Simulation summary

Q: What does ωB97X-D3(BJ) give for the product adduct in the gas-phase ligand-exchange reaction of SiHCl₂CH₂CH₃ with Zn(C₂H₅)₂ to give SiHCl(CH₂CH₃)₂ and Zn(C₂H₅)Cl (singlet)?
A: The Zn-Cl internuclear distance for the bond formed in going from reactants to products is 2.14 Å and the MBO of the Zn–Cl bond that forms in the reaction is 0.93.